crystal  symmetry  functional  average volume per atom [Å3/atom]
Pb2Hg2S3Te  Pmmm  TM  25.1
Na2LiWO3Br3  R3  r²SCAN  19.3